Calculated properties

- substitutional Cu on Si sites at the (114)[1-10] symmetric tilt grain boundary of C11b-WSi₂, solute at the Si site with the most free volume, 1 atom per 0.82 nm²: r2SCAN (remark: not checked against measurements) segregation energy from a substitutional site in bulk WSi2 (negative if bound) -0.21 eV